First-principles data

* wolframite-type InVO4 (space group P2/c), (001) surface, 7.4 Å film: DFT-PBEsol surface energy 1.08 J/m²
* lead dioxide (space group Pnma), (100) facet, slab thickness = 12.2 Å: PBEsol+D3(BJ) (remark: doubtful: it includes the strain energy of another functional's geometry) surface energy 0.93 J/m²
* TiCuAl2 (space group R-3m), (11-20) surface, 5.6 Å film: DFT-PBEsol surface energy 1.40 J/m²
* Sc$_2$SbS (space group R3m), (11$\bar{2}$0) facet, slab thickness = 7.4 Å: r²SCAN+SOC surface energy 0.98 J/m²
* MgPd3Au3 (space group P63/m), (10-11) surface, 7.6 Å film: PET-OMat-S (machine-learned potential) surface energy 1.25 J/m²
* PdRhLa$_4$ (space group P4/mcc), (101) facet, slab thickness = 4.7 Å: SevenNet-l3i5 (machine-learned potential) surface energy 0.34 J/m²
* Bi$_2$S$_2$Se (space group Immm), (010) facet, slab thickness = 11.1 Å: TM (remark: doubtful: it includes the strain energy of another functional's geometry) surface energy 0.20 J/m²
* TlSe-type In$_{0.5}$Ga$_{0.5}$Se (space group I4/mcm), (100) facet, slab thickness = 8.1 Å: PET-OMAD-S (machine-learned potential) surface energy 0.14 J/m²